Formula  Symmetry  Functional  Remark  Magnetic moment per atom [μ_B/atom]
Eu$_{4}$Sb$_{2}$O  I4/mmm, tetragonal  r2SCAN+rVV10  -  4.00
TaVMoOs intermetallic  P4/nmm, tetragonal  r2SCAN  -  0.00
antiperovskite Ca$_{3}$BiN  -  r2SCAN+rVV10  -  0.00
Rb$_{2}$HfO$_{3}$ (rubidium hafnium oxide)  Cmc2$_{1}$, orthorhombic  r2SCAN+rVV10  -  0.00
LiCaN (lithium calcium nitride)  P4$_{2}$/mmc, tetragonal  r2SCAN  -  0.00
Cs$_{2}$LiF$_{3}$ (cesium lithium fluoride)  Cmcm, orthorhombic  r2SCAN0  -  0.00
SrZnBiH  P3m1  HSE06  -  0.00
Li$_{2}$NiO$_{3}$ (lithium nickel oxide)  Immm, orthorhombic  r2SCAN  the magnetic order is undecided  0.00
LiSbSeS  Cc, monoclinic  HSE06  -  0.00
AcAlO3  Pm-3m  r2SCAN  -  0.00
sulfurous dichloride (SOCl$_{2}$)  P-1, triclinic  r2SCAN+D4  -  0.00
BiCuSCl$_{2}$  Cmc2$_{1}$, orthorhombic  r2SCAN  -  0.00
Cs$_{2}$GeTeO$_{6}$  P-31c, trigonal  r2SCAN+rVV10  -  0.00
Sr$_{3}$Zn$_{6}$Ga$_{2}$Ge$_{4}$ (strontium zinc gallium germanide)  I4/mmm, tetragonal  r2SCAN  -  0.00
NaAgC2  P4/mmm  r2SCAN  -  0.00
CoTiCl$_{5}$ (cobalt titanium chloride)  C2/m, monoclinic  r2SCAN+U+rVV10  -  0.00
(NH$_{4}$)$_{2}$MoCl$_{6}$  I4/mmm, tetragonal  r2SCAN+rVV10  -  0.00
PbHgF8  P-1  r2SCAN  -  0.00
Fe$_{3}$CrO$_{6}$ (iron chromium oxide)  Cm, monoclinic  r2SCAN  -  0.20
CaMgP2Se6  P-31c  HSEsol  -  0.00
MnRuO4  I41/a  r2SCAN+U  -  0.00
PdTiF$_{8}$ (palladium titanium fluoride)  Imm2, orthorhombic  PBE  -  0.00
Rb$_{2}$Pt$_{3}$Te$_{4}$ (rubidium platinum telluride)  P6$_{3}$/mmc, hexagonal  r2SCAN+rVV10  -  0.00
Mn$_{3}$As (manganese arsenide)  Cmcm, orthorhombic  r2SCAN  -  0.00